DFT results

Crystal; Case; Functional; Remark; Log10 of the uptake rate on H-terminated Si(110) over that on SiO2 (150 °C); Log10 of the uptake rate on H-terminated Si(110) over that on SiO2 (250 °C); Log10 of the uptake rate on H-terminated Si(110) over that on SiO2 (350 °C)
H-terminated Si(110) with every top Si atom bearing one H, relative to amorphous SiO2 carrying 4.1 OH per nm²; initial uptake of methoxo(methyl)bis(methylcyclopentadienyl)hafnium with no inhibitor, precursor gas at 10 Pa; transition-state theory on HSE06-D3(BJ)//r2SCAN+rVV10 (no better than guessing on published processes); "r2SCAN+rVV10 missed its lab check on sticking probabilities; first steps on ideal surfaces, not a film's selectivity; one patch of a glass that a learned potential made; the reference surface relaxed to a lower form; the slab has a lower form; this approach missed its lab check on selectivity"; -15.7; -13.6; -11.4